InCdScO$_4$ (R3m), -3% equibiaxial strain in (11$\bar{2}$0) by PBEsol -> average electron effective mass 0.29 m₀
AlZn (Fd$\bar{3}$m) by PBEsol -> V/N 15.9 Å3/atom
L12 Ag$_3$Mg (Pm$\bar{3}$m), under biaxial strain of +1.5% in the (001) plane, other dimensions fixed by optB88-vdW -> lowest zone-centre optic mode frequency (negative when imaginary) 94.36 cm⁻¹
CrAgSeTe (R3m), -1.5% equibiaxial strain in (0001) by PBEsol -> lattice parameter a 4.239 angstrom, unit-cell parameter c 20.04 angstrom, D$_{calc}$ 5.855 g/cm³, ⟨d$_{NN}$⟩ 2.444 angstrom, shortest Te nearest-neighbour distance 2.621 angstrom, longest center-to-vertex distance in the Te coordination polyhedron 2.759 angstrom